[r2SCAN+rVV10] HfO2:Ca,W (6.25 and 6.25 cat%, respectively) in the monoclinic P21/c phase, stress-free, one quasi-random Hf28Ca2W2O64 cell: effective coordination number of Ca = 6.7, mean bond length of Ca = 2.277 Å, effective coordination number of Hf = 6.6, mean bond length of Hf = 2.123 Å, effective coordination number of W = 6.3, mean bond length of W = 1.972 Å
[r2SCAN+rVV10] antipolar o-ZrO2 (Pbca) with 3.12% of cation sites occupied by Ca and 3.12% by W, stress-free, one quasi-random Zr30CaWO64 cell: effective coordination number of Ca = 6.8, mean bond length of Ca = 2.308 Å, effective coordination number of Zr = 6.8, mean bond length of Zr = 2.147 Å, effective coordination number of W = 6.6, mean bond length of W = 1.982 Å